Relaxed structures from a DFT study of these cases:
- an O vacancy with added H near the interface of amorphous SiO2 on amorphous InGaZnO4
- an O vacancy near the interface of amorphous SiO2 on amorphous InGaZnO4

They can include metastable forms and reference structures, such as a clean host or a free molecule. Learned potentials proposed many of the starting structures, and made any amorphous part.

A periodic cell (Ga20HIn20O149Si35Zn20, charge +1), relaxed in r2SCAN:
245
Lattice="11 0 0 0 11 0 0 0 26.3236" pbc="T T T"
O 7.654 10.081 0.064
Si 9.363 10.058 0.142
O 6.725 1.979 0.415
O 9.832 0.52 0.494
O 4.544 3.718 0.543
O 1.438 7.411 0.556
Ga 6.306 0.247 0.747
Zn 8.877 2.108 0.664
O 2.175 2.396 0.698
Zn 0.342 5.705 0.689
In 4.956 5.975 0.695
O 2.216 10.357 0.812
O 9.428 6.013 1.026
O 6.423 7.571 1.17
O 9.888 8.962 1.226
Zn 2.998 3.809 1.978
In 8.469 7.493 1.984
Ga 0.872 8.594 2.01
In 1.908 0.924 2.193
O 9.039 3.215 2.212
O 1.05 4.667 2.221
O 6.108 10.771 2.469
O 4.302 5.38 2.638
O 2.683 8.371 2.843
Zn 4.732 9.315 2.782
Ga 10.692 3.545 2.911
O 10.905 7.375 3.125
O 0.75 10.178 3.125
O 6.007 2.829 3.152
O 0.436 1.93 3.296
O 3.561 10.847 3.3
O 3.126 2.459 3.426
Zn 7.858 2.474 3.528
Ga 5.599 4.537 3.707
Zn 3.664 6.925 3.741
O 8.125 8.524 3.73
O 7.076 5.639 3.896
Zn 7.418 10.284 3.92
In 5.032 1.194 4.002
Zn 0.782 5.842 3.994
Ga 2.282 9.788 4.144
O 8.572 0.806 4.27
O 5.135 8.14 4.285
O 10.371 4.46 4.54
In 10.662 0.572 4.684
In 9.947 8.147 4.822
O 2.429 6.095 4.949
Zn 6.822 7.362 4.962
Ga 2.574 2.185 5.182
O 6.112 10.839 5.259
O 1.788 0.52 5.37
O 4.809 4.576 5.399
In 8.414 4.918 5.405
O 7.323 3.12 5.559
O 2.697 8.974 5.707
O 10.639 9.793 5.766
O 4.285 1.892 5.908
O 8.605 6.931 5.898
Zn 5.005 9.278 5.986
O 0.21 6.956 6.1
O 10.15 1.825 6.335
O 1.895 3.542 6.273
Ga 3.211 4.962 6.285
In 7.974 1.241 6.401
Zn 10.896 3.625 6.396
Ga 1.916 7.495 6.513
Ga 5.657 3.488 6.699
O 6.221 7.919 6.95
In 2.022 10.461 7.248
O 9.465 4.746 7.304
O 3.061 6.375 7.444
O 8.215 10.447 7.4
Ga 10.025 6.599 7.523
O 6.162 1.81 7.606
O 6.621 4.894 7.621
Zn 10.078 9.783 7.644
O 4.256 10.136 7.589
Ga 4.527 0.957 7.66
O 4.035 3.891 7.875
Ga 7.536 8.807 7.886
O 2.757 1.26 8.169
O 1.572 8.591 8.152
O 9.232 8.097 8.302
Zn 10.382 1.629 8.378
Ga 2.409 3.03 8.422
Zn 5.662 6.585 8.364
O 8.509 2.204 8.464
O 0.345 10.969 8.46
Ga 7.976 4.021 8.597
O 0.566 3.24 8.729
O 0.388 6.127 8.775
Ga 6.82 1.471 9.426
In 2.297 6.959 9.396
O 4.36 7.634 9.491
O 6.857 9.119 9.584
O 5.037 0.721 9.688
Ga 10.785 4.655 9.669
Zn 4.843 4.105 9.827
In 4.771 9.613 9.752
O 6.631 3.308 9.912
O 8.95 4.906 9.923
Zn 0.936 9.657 9.984
O 3.13 3.043 10.219
O 6.288 6.113 10.404
O 3.497 5.557 10.57
O 2.847 10.131 10.735
O 10.319 10.357 10.838
O 7.68 0.713 10.871
In 8.379 9.634 10.889
In 3.151 1.138 10.963
O 1.388 8.015 11.07
Ga 7.934 5.867 11.199
O 0.542 4.983 11.325
Ga 4.785 6.742 11.306
O 9.78 2.551 11.402
Zn 2.371 4.272 11.515
O 8.971 7.32 11.647
Ga 10.581 0.924 11.807
In 7.747 2.698 11.799
O 1.28 1.624 11.947
O 4.765 8.518 12.027
O 5.715 2.541 12.339
In 0.14 6.927 12.335
Zn 10.573 3.864 12.617
O 7.618 4.677 12.578
In 2.695 8.953 12.711
O 7.577 9.487 12.806
O 3.61 1.138 13.045
O 4.577 5.749 13.068
O 9.929 0.087 13.388
O 2.463 4.191 13.446
O 2.189 6.891 13.371
Si 5.116 1.562 13.523
Zn 8.511 7.915 13.539
Ga 5.757 9.224 13.507
O 5.936 0.156 13.63
Zn 7.913 0.242 13.637
O 10.246 5.529 13.65
O 10.405 8.418 13.677
O 1.37 10.188 13.747
In 5.964 4.245 13.885
Si 3.118 5.65 13.874
In 1.904 2.058 13.967
O 8.217 2.131 13.991
O 10.859 2.71 14.139
Si 10.832 9.915 14.124
O 6.636 7.787 14.393
O 4.073 9.245 14.497
O 5.115 2.551 14.776
Si 9.461 2.576 14.961
Si 9.752 5.485 15.188
O 8.643 6.678 15.403
O 9.087 4.055 15.529
O 6.343 5.329 15.531
O 3.405 5.685 15.47
Si 6.99 6.76 15.61
O 10.36 10.057 15.688
O 2.134 2.086 15.947
Si 4.042 9.744 16.054
O 9.71 1.58 16.208
O 0.013 5.734 16.155
O 5.365 10.655 16.242
O 2.734 10.575 16.492
O 7.892 10.787 16.48
Si 9.498 0.036 16.636
O 4.408 3.787 17.045
Si 3.579 5.148 16.988
O 6.632 7.439 17.036
Si 2.475 1.069 17.114
O 4.206 8.53 17.103
Si 6.5 0.237 17.203
O 6.324 1.835 17.387
O 2.087 4.949 17.617
Si 0.584 5.54 17.636
Si 5.235 7.536 17.848
Si 4.969 2.575 17.916
O 3.793 1.466 18.001
O 4.417 6.157 17.954
O 1.264 1.023 18.191
O 9.938 10.799 18.169
O 0.628 7.026 18.301
O 10.595 4.598 18.521
O 6.41 10.584 18.693
Si 10.925 0.765 19.018
O 10.053 2.107 19.297
O 5.702 8.106 19.316
O 5.356 3.153 19.399
O 2.662 8.062 19.712
Si 10.337 3.613 19.773
Si 1.177 7.392 19.755
Si 5.85 9.634 19.844
O 0.319 0.083 20.429
O 3.105 4.045 20.421
O 4.367 9.993 20.418
O 0.196 8.443 20.497
Si 4.687 3.902 20.639
O 1.302 6.047 20.63
O 0.645 3.518 20.71
O 9.127 4.168 20.735
O 5.214 5.434 20.866
Si 3.344 8.858 20.939
Si 1.76 4.584 21.108
O 6.794 9.812 21.168
Si 0.612 9.784 21.314
O 2.175 9.619 21.757
O 4.135 7.781 21.921
O 4.959 3.078 22.01
Si 5.014 6.408 22.127
Si 8.839 3.985 22.312
O 7.536 3.07 22.54
O 6.485 6.962 22.497
Si 6.783 10.47 22.633
O 1.931 4.714 22.704
O 10.777 9.905 22.677
O 6.077 0.886 22.795
O 8.918 8.052 22.845
Si 6.093 2.499 22.991
O 10.151 3.415 23.051
O 8.542 5.411 23.111
H 5.238 8.901 23.188
O 8.261 10.549 23.24
Si 7.887 6.893 23.267
O 4.377 5.547 23.369
Si 9.461 9.47 23.449
O 5.933 9.4 23.66
Si 2.939 4.951 23.92
O 5.759 2.878 24.521
Si 10.54 3.392 24.633
O 2.983 3.536 24.711
O 0.707 2.291 24.837
O 2.406 6.189 24.845
O 7.61 7.041 24.868
O 9.778 9.421 25.019
O 2.969 0.778 25.068
O 3.079 8.842 25.228
O 10.85 4.877 25.251
Si 2.237 2.241 25.409
O 9.087 3.107 25.357
In 8.616 5.196 25.693
In 6.343 8.572 25.689
Si 2.756 7.367 25.904
Si 3.235 10.374 25.904
Si 5.888 3.271 26.103
O 6.698 4.692 26.252
O 4.888 10.296 26.251

A periodic cell (Ga20HIn20O149Si35Zn20, charge +1), relaxed in r2SCAN:
245
Lattice="11 0 0 0 11 0 0 0 26.3236" pbc="T T T"
Si 9.331 10.024 0.144
O 7.652 10.124 0.139
O 4.707 10.473 0.104
H 1.087 10.756 0.146
O 9.967 0.451 0.436
O 6.758 1.994 0.396
O 1.338 7.442 0.527
Zn 8.918 2.027 0.604
O 4.53 3.663 0.55
Zn 0.324 5.689 0.628
In 4.929 6.008 0.633
O 1.926 10.515 0.59
Ga 6.261 0.278 0.714
O 2.147 2.381 0.694
O 9.418 5.937 1.079
O 6.474 7.543 1.068
O 9.824 8.921 1.249
Zn 3.011 3.824 1.936
In 8.42 7.373 2.09
Ga 0.613 8.514 2.067
O 9.05 3.119 2.18
O 1.034 4.695 2.21
In 1.887 1 2.271
O 6.213 10.947 2.484
O 4.282 5.381 2.591
Ga 10.659 3.592 2.888
O 2.311 8.251 2.902
Zn 5.063 9.475 3.097
O 0.681 10.251 3.079
O 3.514 10.771 3.122
O 6.004 2.886 3.178
O 10.632 7.329 3.186
O 0.438 2.012 3.364
O 3.135 2.458 3.429
Zn 7.839 2.476 3.511
Zn 3.526 6.913 3.593
Ga 5.601 4.607 3.678
O 7.115 5.685 3.842
O 8.031 8.553 3.775
In 4.968 1.232 3.914
Zn 0.708 5.886 4.005
Zn 7.443 10.352 4.035
Ga 2.238 9.743 4.058
O 5.032 7.979 4.236
O 8.559 0.858 4.383
O 10.324 4.479 4.535
In 10.684 0.596 4.696
O 2.375 6.109 4.934
In 9.839 8.204 4.912
Zn 6.755 7.364 4.985
O 5.776 10.596 5.023
Ga 2.597 2.212 5.218
O 1.839 0.533 5.321
O 4.838 4.642 5.389
In 8.399 4.958 5.423
O 7.335 3.154 5.581
O 2.697 8.992 5.672
O 10.73 9.807 5.774
O 4.349 1.941 5.883
O 8.531 6.957 5.964
Zn 4.823 9.152 6.017
O 0.162 6.984 6.112
O 1.917 3.586 6.264
Ga 3.225 5.011 6.25
O 10.255 1.856 6.375
Zn 10.922 3.687 6.384
In 8.122 1.381 6.505
Ga 1.883 7.514 6.487
Ga 5.657 3.492 6.675
O 6.163 7.918 6.95
O 8.211 10.394 7.127
In 1.998 10.479 7.216
O 9.479 4.772 7.313
O 3.042 6.406 7.423
Ga 4.534 0.953 7.633
O 6.199 1.77 7.603
O 6.633 4.894 7.625
Ga 10.013 6.628 7.566
Zn 10.065 9.823 7.639
O 4.219 10.139 7.617
Ga 7.508 8.839 7.828
O 4.062 3.92 7.866
O 2.753 1.306 8.063
O 1.57 8.61 8.134
O 9.21 8.149 8.306
Zn 10.462 1.682 8.446
Ga 2.444 3.059 8.422
Zn 5.683 6.578 8.382
O 8.561 2.229 8.491
O 0.344 10.982 8.47
Ga 7.983 4.039 8.618
O 0.607 3.289 8.742
O 0.38 6.172 8.804
In 2.313 6.982 9.386
Ga 6.766 1.482 9.456
O 4.375 7.64 9.492
O 6.864 9.231 9.52
O 4.995 0.749 9.686
Ga 10.804 4.685 9.686
Zn 4.852 4.117 9.824
In 4.758 9.627 9.753
O 6.638 3.318 9.914
O 8.967 4.916 9.935
Zn 0.949 9.662 9.997
O 3.148 3.038 10.217
O 6.314 6.143 10.407
O 3.515 5.558 10.56
O 2.851 10.143 10.747
O 7.677 0.718 10.849
O 10.327 10.364 10.842
In 8.382 9.637 10.887
In 3.167 1.148 11.01
O 1.413 8.014 11.076
Ga 7.95 5.869 11.22
O 0.569 4.982 11.338
Ga 4.798 6.744 11.313
O 9.802 2.537 11.406
Zn 2.399 4.275 11.524
O 8.985 7.328 11.645
Ga 10.605 0.916 11.838
In 7.771 2.674 11.825
O 1.3 1.632 11.976
O 4.786 8.524 12.027
O 5.734 2.513 12.34
In 0.168 6.922 12.348
Zn 10.604 3.848 12.624
O 7.622 4.662 12.575
In 2.721 8.948 12.735
O 7.595 9.491 12.805
O 3.629 1.126 13.079
O 4.596 5.744 13.065
O 9.945 0.071 13.404
O 2.214 6.883 13.384
Si 5.141 1.553 13.543
O 2.489 4.184 13.454
Zn 8.535 7.915 13.544
Ga 5.782 9.214 13.522
O 10.249 5.517 13.637
O 5.96 0.148 13.663
Zn 7.936 0.219 13.712
O 10.428 8.408 13.681
O 1.388 10.181 13.75
In 5.983 4.246 13.9
Si 3.146 5.643 13.893
In 1.93 2.059 14.011
O 8.244 2.118 14.002
O 10.88 2.696 14.148
Si 10.854 9.902 14.139
O 6.674 7.775 14.391
O 4.11 9.224 14.508
O 5.137 2.557 14.783
Si 9.486 2.561 14.981
Si 9.779 5.473 15.187
O 8.678 6.669 15.409
O 9.111 4.044 15.533
O 6.377 5.327 15.54
O 3.455 5.663 15.48
Si 7.026 6.757 15.624
O 10.377 10.036 15.697
O 2.122 2.051 15.991
O 0.063 5.712 16.123
Si 4.084 9.709 16.077
O 9.736 1.555 16.216
O 5.409 10.61 16.282
O 2.772 10.545 16.479
O 7.917 10.772 16.502
Si 9.524 0.012 16.66
Si 3.621 5.14 17.013
O 6.674 7.442 17.042
Si 2.503 1.019 17.14
O 4.416 3.757 17.067
O 4.235 8.482 17.106
Si 6.53 0.202 17.262
O 6.342 1.804 17.409
O 2.12 4.993 17.629
Si 0.601 5.54 17.626
Si 4.989 2.548 17.943
Si 5.284 7.524 17.877
O 3.822 1.429 18.009
O 4.489 6.129 17.969
O 1.317 0.915 18.233
O 9.971 10.748 18.181
O 0.563 7.025 18.287
O 10.622 4.557 18.473
O 6.461 10.559 18.752
Si 10.96 0.703 19.045
O 10.115 2.066 19.249
O 5.752 8.091 19.334
O 5.366 3.122 19.423
O 2.6 8.111 19.633
Si 10.371 3.572 19.728
Si 1.14 7.408 19.732
Si 5.875 9.614 19.915
O 3.139 4.097 20.423
O 4.351 9.961 20.368
O 0.299 0.058 20.484
O 0.163 8.433 20.517
O 1.295 6.054 20.59
O 0.674 3.521 20.678
Si 4.712 3.877 20.672
O 9.12 4.071 20.653
O 5.321 5.366 20.927
Si 3.338 8.822 20.893
Si 1.772 4.605 21.083
O 6.74 9.772 21.274
Si 0.623 9.75 21.354
O 4.058 7.654 21.779
O 2.19 9.579 21.751
O 4.916 3.01 22.026
Si 5.03 6.41 22.125
Si 8.813 3.945 22.23
O 7.501 3.062 22.516
O 6.474 6.986 22.536
O 1.912 4.733 22.686
O 8.923 8.066 22.793
O 10.848 9.857 22.758
Si 6.758 10.389 22.785
O 6.076 0.849 22.858
O 8.575 5.414 22.915
Si 6.078 2.45 22.993
O 10.116 3.38 23.007
Si 7.929 6.866 23.185
O 8.332 10.601 23.161
O 4.366 5.564 23.381
Si 9.453 9.474 23.424
Si 2.912 5.02 23.898
O 6.046 9.43 23.876
O 5.744 2.89 24.518
Si 10.503 3.403 24.579
O 0.682 2.32 24.831
O 2.935 3.631 24.75
O 2.351 6.269 24.797
O 7.76 6.923 24.814
O 2.912 0.846 24.976
O 9.687 9.353 25.025
O 10.807 4.889 25.201
O 9.076 3.095 25.343
O 3.009 8.908 25.267
Si 2.212 2.312 25.388
In 6.547 8.508 25.573
In 8.595 5.171 25.718
Si 3.223 10.459 25.793
Si 2.681 7.409 25.9
Si 5.88 3.267 26.094
O 6.658 4.704 26.267

A periodic cell (Ga20HIn20O149Si35Zn20, charge +1), relaxed in r2SCAN:
245
Lattice="11 0 0 0 11 0 0 0 26.3236" pbc="T T T"
Si 9.402 10.12 0.135
O 4.837 10.24 0.079
O 7.699 10.065 0.247
O 6.736 1.942 0.423
O 9.877 0.573 0.514
O 4.547 3.655 0.521
Zn 0.426 5.637 0.601
In 4.927 5.855 0.567
O 1.517 7.357 0.588
Zn 8.862 2.132 0.673
O 2.134 2.415 0.701
Ga 6.29 0.225 0.792
O 2.124 10.303 0.829
O 9.518 5.955 0.97
O 6.644 7.491 1.127
O 10.088 9.02 1.136
H 6.263 7.893 1.928
Ga 0.965 8.718 1.924
Zn 2.98 3.824 1.987
In 8.887 7.51 2.026
In 1.834 0.962 2.184
O 9.024 3.218 2.237
O 1.048 4.687 2.23
O 6.044 10.791 2.52
O 4.311 5.399 2.58
Zn 4.557 9.444 2.792
Ga 10.67 3.589 2.923
O 2.672 8.453 2.868
O 10.896 7.461 3.106
O 5.999 2.847 3.151
O 0.712 10.24 3.151
O 3.459 10.956 3.32
O 0.429 1.988 3.352
O 3.116 2.525 3.448
Zn 7.845 2.486 3.555
Ga 5.58 4.556 3.692
Zn 3.656 6.945 3.682
O 8.171 8.559 3.651
O 7.054 5.645 3.915
Zn 7.367 10.282 3.947
In 5.006 1.238 4.013
Zn 0.767 5.892 3.97
O 5.169 8.152 4.131
Ga 2.209 9.881 4.212
O 8.539 0.803 4.305
O 10.347 4.525 4.537
In 10.633 0.608 4.708
O 2.425 6.143 4.915
Zn 6.823 7.392 4.907
In 9.949 8.209 4.862
Ga 2.555 2.223 5.188
O 6.03 10.823 5.253
O 1.776 0.553 5.41
O 4.79 4.599 5.387
In 8.38 4.955 5.428
O 7.309 3.134 5.566
O 2.748 9 5.704
O 10.723 9.82 5.796
O 4.273 1.931 5.924
O 8.584 6.988 5.871
Zn 4.958 9.28 5.972
O 0.21 6.98 6.094
O 10.149 1.867 6.349
O 1.88 3.587 6.271
Ga 3.195 4.997 6.261
In 7.982 1.284 6.436
Zn 10.886 3.672 6.388
Ga 1.918 7.533 6.503
Ga 5.63 3.504 6.694
O 6.189 7.936 6.907
O 9.456 4.786 7.299
O 8.23 10.421 7.291
In 2.014 10.488 7.285
O 3.057 6.404 7.426
Ga 10.038 6.621 7.534
O 6.153 1.82 7.615
O 6.617 4.911 7.607
O 4.235 10.152 7.609
Ga 4.515 0.971 7.667
Zn 10.081 9.8 7.667
Ga 7.521 8.816 7.845
O 4.028 3.926 7.878
O 1.555 8.606 8.14
O 2.747 1.295 8.173
Zn 5.639 6.599 8.341
O 9.219 8.11 8.289
Zn 10.386 1.663 8.4
Ga 2.408 3.064 8.433
O 8.504 2.223 8.466
O 0.333 10.993 8.491
Ga 7.956 4.038 8.609
O 0.563 3.269 8.732
O 0.39 6.143 8.779
Ga 6.786 1.493 9.444
In 2.295 6.982 9.392
O 4.358 7.646 9.479
O 6.855 9.156 9.543
O 5.014 0.739 9.697
Ga 10.78 4.675 9.678
Zn 4.836 4.129 9.837
In 4.764 9.626 9.76
O 6.621 3.328 9.916
O 8.945 4.922 9.919
Zn 0.925 9.675 10.023
O 3.127 3.06 10.227
O 6.279 6.122 10.401
O 3.483 5.576 10.567
O 2.836 10.139 10.733
O 7.667 0.717 10.855
In 8.355 9.638 10.899
O 10.297 10.358 10.854
In 3.135 1.15 10.97
O 1.383 8.018 11.075
Ga 7.922 5.866 11.208
O 0.537 4.989 11.33
Ga 4.779 6.747 11.31
O 9.772 2.547 11.404
Zn 2.368 4.288 11.525
O 8.957 7.324 11.647
Ga 10.568 0.922 11.83
In 7.744 2.679 11.826
O 1.267 1.625 11.955
O 4.763 8.526 12.019
O 5.707 2.523 12.334
In 0.137 6.929 12.347
Zn 10.575 3.857 12.62
O 7.6 4.668 12.574
In 2.693 8.953 12.727
O 7.57 9.491 12.82
O 3.599 1.126 13.045
O 4.565 5.744 13.063
O 9.916 0.081 13.406
O 2.184 6.887 13.38
Si 5.104 1.553 13.524
O 2.453 4.187 13.451
Zn 8.506 7.91 13.544
Ga 5.75 9.215 13.519
O 5.925 0.149 13.645
O 10.23 5.523 13.64
Zn 7.903 0.221 13.721
O 10.4 8.416 13.683
O 1.361 10.19 13.742
In 5.949 4.24 13.888
Si 3.112 5.644 13.886
In 1.899 2.048 13.984
O 8.21 2.121 14
O 10.851 2.699 14.14
Si 10.828 9.911 14.137
O 6.629 7.762 14.376
O 4.067 9.225 14.498
O 5.093 2.551 14.768
Si 9.456 2.567 14.972
Si 9.747 5.476 15.184
O 8.642 6.672 15.396
O 9.078 4.048 15.525
O 6.348 5.312 15.531
O 3.417 5.66 15.476
Si 6.988 6.747 15.607
O 10.366 10.051 15.701
O 2.107 2.047 15.962
O 0.021 5.71 16.135
Si 4.038 9.707 16.067
O 9.705 1.57 16.215
O 5.369 10.605 16.253
O 2.729 10.54 16.49
O 7.889 10.774 16.457
Si 9.495 0.026 16.649
Si 3.583 5.123 17.001
O 6.632 7.432 17.024
Si 2.46 1.027 17.128
O 4.392 3.749 17.055
O 4.197 8.479 17.094
Si 6.499 0.194 17.222
O 6.307 1.792 17.384
O 2.085 4.951 17.618
Si 0.574 5.523 17.628
Si 4.958 2.535 17.926
Si 5.242 7.51 17.856
O 3.78 1.428 18.004
O 4.441 6.12 17.957
O 1.252 0.968 18.204
O 9.915 10.783 18.183
O 0.578 7.009 18.285
O 10.588 4.562 18.494
O 6.439 10.535 18.703
Si 10.912 0.733 19.045
O 10.054 2.085 19.306
O 5.723 8.068 19.312
O 5.354 3.101 19.406
O 2.623 8.077 19.638
Si 1.155 7.39 19.729
Si 10.341 3.596 19.765
Si 5.87 9.593 19.873
O 3.129 4.075 20.405
O 4.363 9.945 20.37
O 0.296 0.058 20.459
O 0.175 8.429 20.489
Si 4.704 3.867 20.649
O 1.293 6.042 20.603
O 0.665 3.51 20.682
O 9.136 4.164 20.725
O 5.301 5.362 20.892
Si 3.351 8.805 20.894
Si 1.77 4.587 21.079
O 6.775 9.751 21.202
Si 0.633 9.748 21.322
O 2.197 9.579 21.726
O 4.062 7.64 21.799
O 4.919 3.021 22.016
Si 5.027 6.382 22.112
Si 8.824 3.98 22.297
O 7.501 3.099 22.524
O 6.483 6.937 22.515
O 1.925 4.694 22.682
O 10.863 9.831 22.726
Si 6.793 10.4 22.695
O 6.096 0.852 22.762
O 8.908 8.066 22.864
Si 6.086 2.443 22.964
O 10.127 3.371 23.032
O 8.366 10.644 23.044
O 8.571 5.414 23.109
Si 7.887 6.896 23.263
O 4.385 5.508 23.364
Si 9.457 9.514 23.393
O 6.117 9.427 23.788
Si 2.946 4.917 23.885
O 5.765 2.821 24.511
Si 10.543 3.35 24.601
O 2.971 3.51 24.703
O 0.704 2.24 24.817
O 2.409 6.15 24.833
O 7.641 6.987 24.888
O 9.675 9.493 24.99
O 2.968 0.751 25.144
O 10.891 4.831 25.203
O 3.067 8.823 25.251
Si 2.226 2.224 25.409
O 9.095 3.099 25.356
In 8.627 5.181 25.646
In 6.461 8.628 25.58
Si 2.771 7.336 25.865
Si 3.214 10.332 25.951
Si 5.9 3.215 26.077
O 6.705 4.645 26.243

A periodic cell (Ga20HIn20O149Si35Zn20, charge +3), relaxed in HSE06:
245
Lattice="11 0 0 0 11 0 0 0 26.3236" pbc="T T T"
Si 8.97 9.837 0.108
O 4.934 10.197 0.111
O 8.249 0.3 0.307
O 6.212 1.977 0.275
In 4.543 5.333 0.35
O 1.119 7.597 0.3
O 7.664 8.887 0.446
O 5.306 7.245 0.525
Zn 8.699 2.144 0.563
Zn 0.12 5.8 0.741
Ga 6.348 0.252 0.791
O 9.131 6.036 0.862
O 2.12 10.334 0.942
O 2.365 2.448 1.128
O 10.046 9.367 1.213
H 5.412 7.495 1.464
Ga 0.849 8.834 1.847
In 8.759 7.673 1.953
O 8.819 3.034 2.215
O 0.678 4.673 2.247
O 4.192 5.015 2.335
In 1.891 0.927 2.434
O 6.243 10.932 2.538
Zn 2.484 3.978 2.77
O 2.303 8.214 2.874
Ga 10.419 3.481 2.959
O 10.645 7.444 2.99
Zn 5.016 9.47 3.144
O 5.884 2.728 3.178
O 0.721 10.233 3.238
O 0.243 1.895 3.291
O 3.518 10.744 3.289
Zn 3.497 6.818 3.412
O 5.214 7.655 3.47
Zn 7.717 2.351 3.635
Ga 5.503 4.452 3.65
O 8.051 8.525 3.686
O 2.966 2.372 3.763
O 6.984 5.486 3.929
In 4.901 1.152 4.049
Zn 0.485 5.893 4.001
Ga 2.257 9.639 4.14
Zn 7.428 10.304 4.083
O 2.38 5.538 4.363
O 8.539 0.779 4.491
O 10.158 4.397 4.574
In 10.669 0.534 4.776
Zn 6.719 7.295 4.762
In 9.85 8.181 4.822
O 5.681 10.332 4.971
O 4.742 4.492 5.36
O 1.809 0.388 5.48
In 8.23 4.881 5.525
Ga 2.591 2.046 5.557
O 7.25 3.017 5.615
O 2.863 8.777 5.625
O 8.579 6.906 5.845
O 10.718 9.704 5.8
O 0.244 6.886 5.923
O 4.391 1.814 6.01
Ga 3.084 4.964 6.015
Zn 4.808 9.144 6.238
O 10.272 1.779 6.442
O 1.876 3.541 6.388
Zn 10.855 3.631 6.387
In 8.134 1.346 6.611
Ga 1.811 7.583 6.572
Ga 5.583 3.428 6.729
O 6.17 7.859 6.861
O 8.185 10.343 7.128
O 2.947 6.311 7.21
O 9.459 4.742 7.298
Ga 9.993 6.575 7.426
In 1.965 10.479 7.377
O 6.662 4.848 7.55
O 6.197 1.688 7.702
Zn 10.034 9.777 7.652
O 4.119 10.14 7.742
Ga 4.5 0.944 7.821
Ga 7.496 8.783 7.817
O 2.691 1.367 8.012
O 4.107 3.853 7.956
O 1.531 8.58 8.107
O 9.194 8.062 8.206
Zn 5.662 6.519 8.345
O 8.572 2.233 8.527
Ga 2.417 3.119 8.468
Zn 10.467 1.676 8.558
O 0.287 10.921 8.566
Ga 7.946 4.006 8.656
O 0.387 6.152 8.674
O 0.58 3.293 8.825
In 2.264 6.958 9.375
O 4.31 7.61 9.387
Ga 6.697 1.485 9.527
O 6.845 9.202 9.51
Ga 10.756 4.74 9.653
O 4.919 0.72 9.769
O 6.619 3.322 9.933
Zn 4.807 4.051 9.884
O 8.928 4.961 9.899
In 4.731 9.57 9.855
Zn 0.839 9.704 10.164
O 3.088 3.01 10.265
O 6.264 6.13 10.372
O 3.434 5.559 10.533
O 2.795 10.141 10.786
O 7.613 0.725 10.876
In 8.293 9.699 10.948
O 10.224 10.422 10.936
O 1.332 8.001 11.031
In 3.083 1.142 11.099
Ga 7.904 5.868 11.204
O 0.481 5.04 11.319
Ga 4.748 6.705 11.282
O 9.74 2.55 11.457
Zn 2.292 4.282 11.507
O 8.941 7.31 11.667
In 7.733 2.641 11.897
O 4.763 8.512 11.941
Ga 10.532 0.953 11.965
O 1.24 1.633 12.038
O 5.674 2.516 12.299
In 0.106 6.954 12.367
Zn 10.518 3.917 12.636
O 7.592 4.657 12.555
In 2.677 8.94 12.728
O 7.574 9.514 12.864
O 4.551 5.726 13.01
O 3.571 1.174 13.128
O 2.19 6.899 13.303
O 2.436 4.201 13.433
O 9.892 0.084 13.51
Si 5.109 1.559 13.515
Zn 8.498 7.91 13.549
Ga 5.755 9.209 13.471
O 5.913 0.153 13.612
O 10.32 5.557 13.741
O 10.386 8.424 13.716
O 1.345 10.16 13.718
Si 3.1 5.658 13.834
In 5.95 4.25 13.87
Zn 7.878 0.2 13.966
O 8.208 2.144 14.043
In 1.877 2.121 14.056
O 10.829 2.738 14.132
Si 10.834 9.906 14.181
O 6.583 7.711 14.292
O 4.07 9.248 14.413
O 5.173 2.552 14.75
Si 9.458 2.615 14.995
Si 9.761 5.525 15.261
O 3.374 5.72 15.414
O 8.617 6.698 15.364
O 6.347 5.303 15.505
Si 6.965 6.744 15.549
O 9.097 4.089 15.562
O 10.438 10.069 15.762
O 1.951 2.01 16.034
Si 4.034 9.698 15.992
O 9.751 1.623 16.231
O 5.402 10.532 16.218
O 10.922 5.808 16.334
O 7.923 10.861 16.26
O 2.76 10.56 16.423
Si 9.528 0.08 16.627
O 4.333 3.731 16.851
Si 3.56 5.119 16.907
O 6.593 7.458 16.935
O 4.122 8.418 16.95
Si 6.539 0.206 17.113
Si 2.425 0.985 17.15
O 6.271 1.784 17.298
O 2.093 4.899 17.562
Si 0.602 5.478 17.747
Si 5.188 7.5 17.733
Si 4.922 2.571 17.778
O 4.428 6.093 17.866
O 3.756 1.468 17.959
O 9.813 10.86 18.187
O 1.29 0.757 18.288
O 10.7 4.453 18.623
O 0.698 6.861 18.576
O 6.666 10.518 18.566
Si 10.924 0.602 19.11
O 5.324 3.31 19.168
O 5.657 8.112 19.156
O 10.281 2.021 19.544
O 2.717 8.237 19.601
Si 5.961 9.613 19.684
Si 10.553 3.543 19.934
Si 1.451 7.279 19.915
O 4.491 10.198 20.095
Si 4.933 3.997 20.54
O 0.152 10.749 20.453
O 5.063 5.615 20.642
O 1.995 5.983 20.741
Si 3.48 9.118 20.728
O 0.874 3.598 20.86
O 3.404 3.677 20.929
O 9.364 4.097 20.927
O 0.456 8.142 20.851
O 6.854 9.52 21.02
Si 2.091 4.489 21.343
Si 0.748 9.63 21.427
O 4.359 8.083 21.624
O 2.346 9.832 21.634
O 5.919 3.4 21.66
Si 5.124 6.694 21.824
O 6.367 0.789 22.138
O 6.694 6.875 22.163
Si 6.943 10.303 22.427
Si 9.153 3.877 22.499
Si 6.557 2.298 22.603
O 8.101 2.711 22.837
O 8.522 10.483 22.758
O 0.028 9.707 22.872
O 2.158 4.725 22.987
O 9.042 7.902 22.997
O 4.356 6.135 23.186
Si 7.904 6.79 23.187
O 10.523 3.535 23.271
O 8.566 5.263 23.252
Si 9.542 9.414 23.368
Si 2.829 5.992 23.688
O 6.24 9.566 23.681
O 1.828 7.286 23.806
O 5.807 2.396 24.032
O 7.324 6.849 24.718
Si 10.937 3.691 24.826
O 9.565 9.599 24.978
O 1.225 2.709 25.115
O 0.213 5.187 25.272
O 3.074 8.943 25.332
O 3.117 0.816 25.422
O 3.053 6.134 25.405
Si 2.131 7.625 25.378
In 6.114 8.512 25.372
Si 5.578 2.925 25.488
O 9.475 3.34 25.614
In 8.273 5.14 25.597
O 3.95 3.3 25.656
O 6.234 4.407 25.809
Si 2.59 2.295 25.877
Si 3.286 10.353 26.142
